compound; space group; system; functional; magnetic moment [μB/atom]
TiBiFe2O6; R3; at 12 GPa; revPBE; 0.0
Fe₄CdB₄Pb; No. 65; -; r2SCAN; 0.7
β-TiBr₃; -; +1.2% biaxial strain in the (0001) plane; LDA; 0.0
V₂Pt₂SSe₇; No. 156; -; r2SCAN+rVV10; 0.2
PbVNAs; P3m1; -; PBE; 0.3
AgTl₂CrF₆; No. 225; -; r2SCAN; 0.3
Fe₂CoPtB₂; No. 8; -; PBEsol; 0.9
MnSeO₄; No. 63; spins alternating (001) planes; SCAN; 0.0
ScCrGe₂; No. 63; -; PBE; 0.4
Mn₂FeNi₃; No. 47; -3% uniaxial strain along [100]; PBE; 1.0
BaMn₂Bi₂; No. 139; +3.6% biaxial strain in the (100) plane; LDA; 0.0
FeGa₂S₄; -; ultrathin sheet, +2.25% biaxial strain in its plane; PBE; 0.6